{"compound": "CsKGe2Br6", "space_group": "Pm", "system": "-3% uniaxial strain along [100]", "method": "HSE06@PBE", "calculated minimum direct band gap [eV]": 3.962}